Computed values

Formula & Space group & Method & Remark & Result \\
\hline
tetragonal Rh$_2$CoSb & No. 139 & DFT (PBE) & - & computed E$_g$ 0.0 eV \\
monoclinic RbBaMoSCl$_4$ & No. 12 & r2SCAN+U+rVV10 & - & calculated density 3.84 g/cc \\
tetragonal Na$_2$CdSnSe$_4$ & No. 121 & r2SCAN+rVV10 & - & E$_{form}$ -0.8 eV atom⁻¹ \\
YBC & Cmcm & DFT (PBE) & - & calculated density 4.78 g/cc; E$_{compound}$ − E$_{competing}$ phases 58 meV/atom; E$_{coh}$ per atom 6.54 eV atom⁻¹; density of states at the Fermi level 0.19 per eV per atom \\
monoclinic P$_2$S$_2$F$_3$ & No. 8 & HSE06 hybrid DFT & - & computed E$_g$ 4.1 eV \\
tetragonal LuRu$_2$P$_2$ & No. 139 & r2SCAN meta-GGA & - & E$_{form}$ -1.1 eV atom⁻¹ \\
tetragonal Sr$_2$CuO$_4$ & No. 139 & r2SCAN meta-GGA & - & cell volume per atom 13 Å³/atom \\
rhombohedral ZnZr(BO$_3$)$_2$ & No. 148 & r2SCAN meta-GGA & - & cell volume per atom 10 Å³/atom \\
monoclinic Cu$_3$PdO$_4$ & No. 10 & r2SCAN meta-GGA & - & E$_{form}$ -0.7 eV atom⁻¹ \\
orthorhombic Sm$_2$CoGa$_3$ & No. 25 & r2SCAN meta-GGA & 4f moments left out & magnetic moment per atom 0.0 μ_B/atom \\
MnNi6In2Ge4 & P6/mmm & DFT (PBE) & - & largest site-resolved magnetic moment 3.41 μ_B; net magnetization 0.00 T; magnitude of the spin polarization at the Fermi level 0.0 %; magnetic energy difference ΔE = E$_{other}$ − E$_{FM}$ (lowest-energy other order) -61 meV per magnetic atom \\
hexagonal LuBeSi & No. 194 & r2SCAN meta-GGA & - & calculated density 7.23 g/cc; E$_{compound}$ − E$_{competing}$ phases -73 meV/atom; E$_{coh}$ per atom 4.93 eV atom⁻¹; density of states at the Fermi level 0.35 per eV per atom \\